First-principles data

Formula & System & Theory & Remark & Energy of reactive adsorption from the gas phase, negative for exothermic adsorption [eV] \\
\hline
SiCl$_4$ adsorption on AlN(0001) with F coverage of three quarters relative to the top Al atoms & coverage 1.00 per nm², reacted: split into SiCl3 (on F) and Cl (on Al), 1 Si-Cl bond opened & HSE06-D3//r²SCAN+rVV10 & not checked against measurements; the slab has an unscreened polarization field; other products may be lower & -1.86 \\
Mo(NtBu)2(NMe2)2 adsorbed on bare W(110) & coverage 0.67 per nm², reacted: split into MoC10H24N3 (on W) and C2H6N (on W), 1 Mo-N bond opened & r²SCAN+rVV10 & this method missed its lab check; other products may be lower & -5.53 \\
HCl adsorbed on fluorinated bixbyite Y2O3(111), with 3.1 bridging F per nm² & coverage 0.52 per nm², reacted: split into Cl (on Y) and H (on O), 1 Cl-H bond opened & HSE06-D3//r²SCAN+rVV10 & not checked against measurements; other products may be lower & -2.83 \\
HF on aminated monoclinic-phase HfO$_2$(001), 3.8 μ₂-NH$_2$ and 3.8 μ₂-OH per nm² & coverage 0.95 per nm², reacted: split into F (on Hf) and H (on N), 1 F-H bond opened & HSE06-D3//r²SCAN+rVV10 & not checked against measurements; the surface is metastable, as it has a lower form; other products may be lower & -1.97 \\
AlMe3 adsorbed on fluorinated anatase TiO2(101), with 5.2 terminal F and 5.2 bridging F per nm² & coverage 0.86 per nm², reacted: split into AlCH3 (on F) and C2H6 (unbound), 2 Al-C bonds opened and 1 C-C bond formed & rev-vdW-DF2//r²SCAN+rVV10 & not checked against measurements; electrons probably enter the slab's conduction band, so it's sensitive to the cell and method; counts from the monomer, though the vapour can be largely dimers; other products may be lower & -3.78 \\
SiCl4 adsorbed on bare Rh(111) & coverage 1.01 per nm², reacted: split into SiCl3 (on Rh) and Cl (on Rh), 1 Si-Cl bond opened & r²SCAN+rVV10 & this method missed its lab check; other products may be lower & -2.81 \\
HexSH adsorbed on bare β-Mo2N(001) & coverage 0.69 per nm², reacted: split into C6H13S (on Mo) and H (on Mo), 1 S-H bond opened & rev-vdW-DF2 & the same calculation in r2SCAN+rVV10 missed its lab check; the surface is metastable, as it has a lower form; other products may be lower & -3.16 \\
H$_2$S adsorbate on a bare β-Si$_3$N$_4$(0001) slab & coverage 0.67 per nm², reacted: split into SH (on Si) and H (on N), 1 S-H bond opened & ωB97M-V//r²SCAN+rVV10 & not checked against measurements; the surface is metastable, as it has a lower form; other products may be lower & -3.30 \\
SiH2I2 adsorbed on bare Si0.5Ge0.5(100), with buckled dimers (p(2×2)) & coverage 0.82 per nm², reacted: split into SiH2I (on Ge and Si) and I (on Si), 1 I-Si bond opened & ωB97M-V//r²SCAN+rVV10 & the same calculation in r2SCAN+rVV10 missed its lab check; one random arrangement of the alloy; other products may be lower & -2.95 \\
SiCl$_4$ on clean Si(100)-p(2×2) with buckled dimers & coverage 0.85 per nm², reacted: split into SiCl3 (on Si) and Cl (on Si), 1 Si-Cl bond opened & HSE06-D3//r²SCAN+rVV10 & the same calculation in r2SCAN+rVV10 missed its lab check; other products may be lower & -2.81 \\
MoCl$_5$ on hydroxylated wurtzite ZnO (10-10) with 3.0 on-top OH, 3.0 bridging OH and 3.0 co-adsorbed H$_2$O molecules per nm² & coverage 0.75 per nm², reacted: split into MoOCl4 (with O from the surface, unbound) and Cl (on Zn), 1 Mo-Cl bond opened & ωB97M-V//r²SCAN+rVV10 & not checked against measurements; other products may be lower & -3.65 \\
InMe3 adsorbed on TiN(111), with a full layer of O in the places of the next N & coverage 1.08 per nm², reacted: split into InC2H6 (on O) and CH3 (on Ti), 1 In-C bond opened & r²SCAN+rVV10 & not checked against measurements; an idealized termination; other products may be lower & -1.43 \\
Cl2 adsorbed on bare cubic TaN(100), distorted & coverage 0.65 per nm², reacted: split into 2 × Cl (on Ta), 1 Cl-Cl bond opened & vdW-DF2 & the same calculation in r2SCAN+rVV10 missed its lab check; the clean slab has a lower form in this method; the thin slab distorts; the surface is metastable, as it has a lower form & -6.47 \\
GeH$_4$ adsorbate on the clean (111) surface of platinum & coverage 0.94 per nm², reacted: split into GeH (on Pt) and 3 × H (on Pt), 3 Ge-H bonds opened & r²SCAN+rVV10 & this method missed its lab check & -3.71 \\
HBr on GaN(0001) terminated by a 3:1 mix of OH and H$_2$O on the top Ga atoms & coverage 0.95 per nm², reacted: split into Br (unbound) and H (on O), 1 Br-H bond opened & rev-vdW-DF2//r²SCAN+rVV10 & not checked against measurements; the slab has an unscreened polarization field; the surface is metastable, as it has a lower form; other products may be lower & -0.97 \\
Hf(NEt2)4 adsorbed on dried amorphous SiO2, with strained, exposed Si and 1.4 free OH per nm² & coverage 0.34 per nm², reacted: HfC16H41N4 (with H from the surface, on O) & HSE06-D3//r²SCAN+rVV10 & the same calculation in r2SCAN+rVV10 missed its lab check; one small patch, and a learned potential made the glass; the surface is metastable, as it has a lower form; other products may be lower & -2.54 \\